EtOH adsorbed on bare α-MoO3(010), molecularly adsorbed at 0.77 per nm² by r2SCAN+rVV10 => adsorption energy (negative if bound) -0.41 eV
dissociation of adsorbed CH2N into adsorbed HCN and an adsorbed H atom on Al-terminated γ-TiAl(110) by optB88-vdW//rev-vdW-DF2 (remark: the same calculation in rev-vdW-DF2 missed its lab check) => energy barrier for the surface reaction from the adsorbed initial state 0.66 eV